DFT results

- non-crystalline In-Zn oxide of metal composition In:Zn = 1:2, O atom (bonded to 1 In and 3 Zn; 3.52 Å from the defect) at an O vacancy (charge 0; the missing O was bonded to 2 In and 2 Zn; nearest metals Zn at 1.5 Å, Zn at 1.6 Å, In at 2.3 Å, In at 2.6 Å and Zn at 2.9 Å): LAK on r2SCAN geometries (remark: such values missed their lab check; a learned potential made the glass) ¹⁷O quadrupole coupling constant (C_Q) 3.45 MHz